DFT (PBEsol) run on α-cristobalite SiO2(101) with 4.9 single silanols per nm², band of the bend of OH bonded to Si (mixed with the Si-O stretch of OH bonded to Si; motion of the slab's own bonds; the lower in wavenumber of 2 such; 4 modes per cell) at the reacting site after the step O-MoOCl3* + H2O → O-MoOCl2(OH)* + HCl (earlier: MoOCl4 binds at O-H and loses Cl as HCl), 1.6 nm² cell (remark: such values missed their lab check in r2SCAN+rVV10; the product may have lower forms) finished: ω_harm (intensity-weighted mean) = 973 1/cm